Simulation summary

Compound & Symmetry & Theory & Remark & Result \\
\hline
Bi3InSe6 & Cmc21 & r2SCAN+rVV10 and r2SCAN & signs depend on the cell's orientation & d$_{15}$ -149 pC/N; d$_{24}$ 91.1 pC/N; d$_{31}$ -32.5 pC/N; d$_{32}$ -19.8 pC/N; d$_{33}$ 50.5 pC/N \\
CdZnS$_{2}$ & Pmn2$_{1}$ & r²SCAN & signs depend on the cell's orientation & d$_{15}$ 6.7 pC/N; d$_{24}$ 7.6 pC/N; d$_{31}$ 2.6 pC/N; d$_{32}$ 3.3 pC/N; d$_{33}$ -6.1 pC/N \\
V$_{6}$O$_{7}$F$_{5}$ & P1 & r2SCAN+U and HSE06 & signs depend on the cell's orientation & d$_{11}$ 1.4 pC/N; d$_{12}$ -1.5 pC/N; d$_{13}$ 0.0 pC/N; d$_{14}$ -0.2 pC/N; d$_{15}$ -2.1 pC/N; d$_{16}$ -1.5 pC/N \\
K4Au6S5 & P-62c & r2SCAN+rVV10 and r2SCAN & signs depend on the cell's orientation & d$_{11}$ -4.5 pC/N \\
Au$_{3}$P$_{11}$ & Cm & r²SCAN & signs depend on the cell's orientation & d$_{11}$ -1.1 pC/N; d$_{12}$ 0.8 pC/N; d$_{13}$ 0.2 pC/N; d$_{15}$ 4.5 pC/N; d$_{24}$ -0.1 pC/N; d$_{26}$ 0.1 pC/N \\
LaScO2S & P4mm & r²SCAN & signs depend on the cell's orientation & d$_{15}$ 9.9 pC/N; d$_{31}$ -2.0 pC/N; d$_{33}$ 9.2 pC/N \\
MgZn2BeO4 & I-42m & r²SCAN & signs depend on the cell's orientation & d$_{14}$ -6.7 pC/N; d$_{36}$ -10.5 pC/N \\
Li$_{3}$AlGeO$_{5}$ & Pna2$_{1}$ & r²SCAN & signs depend on the cell's orientation & d$_{15}$ -4.5 pC/N; d$_{24}$ -4.5 pC/N; d$_{31}$ -3.4 pC/N; d$_{32}$ -4.7 pC/N; d$_{33}$ 9.3 pC/N \\
MgCdSe$_{2}$ & Cm & r2SCAN+rVV10 and r2SCAN & signs depend on the cell's orientation & d$_{31}$ -7.1 pC/N; d$_{32}$ 2.3 pC/N; d$_{33}$ 4.9 pC/N; d$_{35}$ 1.5 pC/N \\
AgScP2O7 & C2 & r²SCAN & signs depend on the cell's orientation & d$_{14}$ -8.7 pC/N; d$_{16}$ 22.5 pC/N; d$_{21}$ 1.0 pC/N; d$_{22}$ -1.1 pC/N; d$_{23}$ 0.4 pC/N; d$_{25}$ 1.6 pC/N \\
KCeSiS$_{4}$ & P2$_{1}$ & r2SCAN+rVV10 and HSE06 & signs depend on the cell's orientation & d$_{34}$ -4.5 pC/N; d$_{36}$ 3.0 pC/N \\
MgCdTe$_{2}$ & P3m1 & r2SCAN+rVV10 and r2SCAN & signs depend on the cell's orientation & d$_{15}$ 8.5 pC/N; d$_{22}$ 0.6 pC/N; d$_{31}$ 2.8 pC/N; d$_{33}$ -5.3 pC/N \\
Ba$_{2}$Ca$_{2}$SbAsO & I4mm & r2SCAN+rVV10 and r2SCAN & signs depend on the cell's orientation & d$_{15}$ 0.2 pC/N; d$_{31}$ -2.2 pC/N; d$_{33}$ 5.2 pC/N \\
Zn$_{3}$InAlO$_{6}$ & R3m & r²SCAN & signs depend on the cell's orientation & d$_{15}$ -2.6 pC/N; d$_{22}$ 1.1 pC/N; d$_{31}$ -0.8 pC/N; d$_{33}$ 1.8 pC/N \\
Ag$_{3}$TaTe$_{4}$ & P$\bar{4}$3m & r2SCAN+rVV10 and r2SCAN & signs depend on the cell's orientation & d$_{14}$ -13.0 pC/N \\
AlNb$_{3}$(AsO$_{4}$)$_{6}$ & R3 & r²SCAN & signs depend on the cell's orientation & d$_{11}$ 0.0 pC/N; d$_{14}$ -2.0 pC/N; d$_{15}$ 2.5 pC/N; d$_{22}$ 0.6 pC/N; d$_{31}$ -0.4 pC/N; d$_{33}$ -0.8 pC/N \\
Ge$_{2}$B$_{2}$O$_{5}$ & P1 & r²SCAN & signs depend on the cell's orientation & d$_{11}$ 0.3 pC/N; d$_{12}$ 0.6 pC/N; d$_{13}$ -2.9 pC/N; d$_{14}$ -4.0 pC/N; d$_{15}$ -4.5 pC/N; d$_{16}$ 7.3 pC/N \\
ZnGaAlTe$_{2}$Se$_{2}$ & P1 & r2SCAN+rVV10 and r2SCAN & signs depend on the cell's orientation & d$_{31}$ 0.2 pC/N; d$_{32}$ -0.3 pC/N; d$_{33}$ 0.1 pC/N; d$_{34}$ 0.3 pC/N; d$_{35}$ 0.6 pC/N; d$_{36}$ -2.3 pC/N \\
AgHgPS$_{4}$ & Pc & r²SCAN & signs depend on the cell's orientation & d$_{31}$ 0.3 pC/N; d$_{32}$ 3.8 pC/N; d$_{33}$ -1.7 pC/N; d$_{35}$ -12.5 pC/N \\
Ba$_{5}$HfN$_{4}$F$_{2}$ & Amm2 & r²SCAN & signs depend on the cell's orientation & d$_{15}$ 14.7 pC/N; d$_{24}$ -39.3 pC/N; d$_{31}$ 9.6 pC/N; d$_{32}$ -9.8 pC/N; d$_{33}$ -3.9 pC/N \\
Mg$_{2}$TeS & P3m1 & r2SCAN+rVV10 and r2SCAN & signs depend on the cell's orientation & d$_{15}$ 11.6 pC/N; d$_{22}$ -4.3 pC/N; d$_{31}$ 5.0 pC/N; d$_{33}$ -12.2 pC/N \\
(H$_{3}$O)LiSO$_{4}$ & Pna2$_{1}$ & r²SCAN & signs depend on the cell's orientation & d$_{15}$ 7.5 pC/N; d$_{24}$ -0.9 pC/N; d$_{31}$ -0.8 pC/N; d$_{32}$ -1.5 pC/N; d$_{33}$ -1.7 pC/N \\
Ag$_{2}$ZnSiO$_{4}$ & Pc & r²SCAN & signs depend on the cell's orientation & d$_{31}$ 0.8 pC/N; d$_{32}$ -0.6 pC/N; d$_{33}$ 0.5 pC/N; d$_{35}$ -20.4 pC/N \\
CaZn$_{3}$O$_{4}$ & Cm & r²SCAN & signs depend on the cell's orientation & d$_{31}$ -10.6 pC/N; d$_{32}$ 4.4 pC/N; d$_{33}$ 5.0 pC/N; d$_{35}$ 2.0 pC/N \\